Calculated properties

With rev-vdW-DF2, we obtain for the reaction SiH3N(CH3)2* → N(CH3)2* + SiH3* on Si-terminated CoSi2(111) precovered with 3.6 CO per nm² (slab cell with a surface area of 1.12 nm²) (remark: a lower path may have been missed) a breaking N-Si bond distance at the TS of 1.99 Å, an abs(ν_imag) at the TS, rigid slab of 196 cm^-1, a net Bader charge of the adsorbate at the transition state of -0.20 e and a ZPE correction to the forward barrier of -0.02 eV.